Computed values

Zr5P2S4 [R-3m] by r²SCAN+rVV10 -> ⟨q_Bader⟩(Zr) 1.77 e, ⟨q_Bader⟩(P) -1.83 e, ⟨q_Bader⟩(S) -1.29 e
Y2Pt3Ga9 [C2/c] by r²SCAN -> ⟨q_Bader⟩(Y) 1.61 e, ⟨q_Bader⟩(Pt) -1.46 e, ⟨q_Bader⟩(Ga) 0.13 e
Pt2AuIn [Pmmm] by r²SCAN -> ⟨q_Bader⟩(Pt) -0.45 e, ⟨q_Bader⟩(Au) -0.11 e, ⟨q_Bader⟩(In) 1.01 e
Tl3Er2YSe6 [C2/m] by r²SCAN+rVV10 -> ⟨q_Bader⟩(Tl) 0.58 e, ⟨q_Bader⟩(Er) 1.89 e, ⟨q_Bader⟩(Y) 1.95 e, ⟨q_Bader⟩(Se) -1.24 e
HfPt2Ag [P4/mmm] by r²SCAN -> ⟨q_Bader⟩(Hf) 1.96 e, ⟨q_Bader⟩(Pt) -1.00 e, ⟨q_Bader⟩(Ag) 0.04 e
CaLaCrWO6 [Pc] by r²SCAN+U -> ⟨q_Bader⟩(Ca) 1.61 e, ⟨q_Bader⟩(La) 2.13 e, ⟨q_Bader⟩(Cr) 1.87 e, ⟨q_Bader⟩(W) 2.45 e, ⟨q_Bader⟩(O) -1.34 e
Ag5Al [Cm] by r²SCAN -> ⟨q_Bader⟩(Ag) -0.19 e, ⟨q_Bader⟩(Al) 0.95 e
Cr32N3 [P2/m] by r²SCAN -> ⟨q_Bader⟩(Cr) 0.15 e, ⟨q_Bader⟩(N) -1.64 e
NiSeO3 [C2/m] by r²SCAN+U+rVV10 -> ⟨q_Bader⟩(Ni) 1.37 e, ⟨q_Bader⟩(Se) 2.04 e, ⟨q_Bader⟩(O) -1.14 e
Ca13Rh2 [P-1] by r²SCAN -> ⟨q_Bader⟩(Ca) 0.64 e, ⟨q_Bader⟩(Rh) -3.84 e
Rb2KAcCl6 [P21/c] by r²SCAN+rVV10 -> ⟨q_Bader⟩(Rb) 0.87 e, ⟨q_Bader⟩(K) 0.86 e, ⟨q_Bader⟩(Ac) 2.25 e, ⟨q_Bader⟩(Cl) -0.81 e
YNpAs2 [P4/mmm] by r²SCAN -> ⟨q_Bader⟩(Y) 1.82 e, ⟨q_Bader⟩(Np) 1.60 e, ⟨q_Bader⟩(As) -1.71 e
KCr(SeO4)2 [C2/m] by r²SCAN -> ⟨q_Bader⟩(K) 0.91 e, ⟨q_Bader⟩(Cr) 1.97 e, ⟨q_Bader⟩(Se) 2.99 e, ⟨q_Bader⟩(O) -1.11 e
La6Rh2IrTe3 [C2/m] by r²SCAN+rVV10 -> ⟨q_Bader⟩(La) 1.49 e, ⟨q_Bader⟩(Rh) -1.67 e, ⟨q_Bader⟩(Ir) -1.85 e, ⟨q_Bader⟩(Te) -1.25 e
C11H15N5O3 [P-1] by r²SCAN+rVV10 -> ⟨q_Bader⟩(C) 0.66 e, ⟨q_Bader⟩(H) 0.21 e, ⟨q_Bader⟩(O) -1.27 e, ⟨q_Bader⟩(N) -1.32 e
Ta5W4Ir [P4/mmm] by r²SCAN -> ⟨q_Bader⟩(Ta) 0.87 e, ⟨q_Bader⟩(W) -0.69 e, ⟨q_Bader⟩(Ir) -1.57 e